Calculated properties

HSE06+D3 gives GeAsS3F (C2/m) a calculated band gap of 2.90 eV.